Calculations on carbon interstitial at the coincident-site interface joining B20 CoSi(001) to the N-terminated TiN(111) face (solute at its lowest-energy site, one per 1.15 nm², with TiN strained 1.5% and -2.4% to fit a 6:15 surface-cell match at 0° rotation) with DFT (r2SCAN) (remark: an idealized interface, with no sites tried inside the TiN; may not be fully relaxed; the host has moments that may be an artifact; the interface was relaxed in a higher electronic state) yield a nearest N neighbour distance from the C solute of 1.40 Å, a nearest Si neighbour distance from the C solute of 1.84 Å, a Bader charge of the C solute of -1.15 e and a Voronoi volume VV of solute C of 8.6 Å³.